| Crystal | Theory | Remark | Dissociation energy D_0 [eV] |
|---|---|---|---|
| dissociation of gaseous SO2Br2⁺ into isomerized SO2Br⁺ and atomic Br | ωB97M-V//ωB97X-D3(BJ) | not checked against measurements | 0.36 |
| gas-phase cleavage of the parent ion SiFClBrI⁺ into the fragment ion SiFClI⁺ and atomic Br | ωB97M-V//ωB97X-D3(BJ) | not checked against measurements | 1.71 |
| gas-phase unimolecular decomposition of the AsH2(SH) cation to AsH(SH) + H⁺ | ωB97M-V//ωB97X-D3(BJ) | not checked against measurements | 7.18 |
| Rh⁻ + Br dissociation channel of gas-phase RhBr⁻ | ωB97M-V//ωB97X-D3(BJ) | not checked against measurements; includes a large, rough spin-orbit shift; an atom's spin-orbit lowering may be too small | 3.79 |